Simulation summary

Calculations on gaseous Cr(CO)4(NH3) (name: amminetetracarbonylchromium) with ωB97M-V//ωB97X-D3(BJ) yield a Cr 3d contribution to the orbital from which the electron is removed in vertical ionisation of 68 %, an O 2p contribution to the orbital from which the electron is removed in vertical ionisation of 16 %, a C 2p contribution to the orbital from which the electron is removed in vertical ionisation of 12 % and a √⟨r²⟩ of the orbital emptied upon vertical ionization of 1.6 angstrom.